Calculated properties

Task: estimate the HSE06 hybrid DFT result for HfVS3Se (P3m1) (remark: doubtful: it includes the strain energy of another functional's geometry).
Answer: E_f -1.31 eV/atom

Task: estimate the DFT-LDA result for CdFeBa2 (R3m) (remark: doubtful: it includes the strain energy of another functional's geometry).
Answer: E_f 0.35 eV/atom

Q: What does AM05 give for AlPd2V (Fm-3m) (remark: not the ground state)?
A: The E_f is -0.44 eV/atom.

Q: What does optPBE-vdW give for Zn4CdS4Se (Imm2)?
A: The E_f is -0.84 eV/atom.

Q: What does GGA-PBEsol give for RhMo3 (Fm-3m)?
A: The E_f is 0.20 eV/atom.

Task: estimate the HSE06 hybrid DFT result for PbHf3C (Cmcm).
Answer: E_f -0.60 eV/atom

Task: estimate the SOGGA result for AgCuTi4Zr6 (I4/mmm).
Answer: E_f -0.01 eV/atom

Q: What does SCAN+rVV10 give for NbMoRuC (P-6m2)?
A: The E_f is -0.18 eV/atom.